First-principles data

1. Rb2MgBr4 [I4/mmm]: r²SCAN r2SCAN high-frequency relative permittivity 2.78